Simulation summary

PbTh (Fm-3m) | r2SCAN meta-GGA | density 10.71 g/cm³ | cohesive energy 4.86 eV/atom | states at Fermi level 0.241 per eV per atom [observed: PbTh (tetragonal, related to α-ThSi2, I41/amd): density = 12.51 g/cm³ (X-ray density, X-ray powder diffraction)]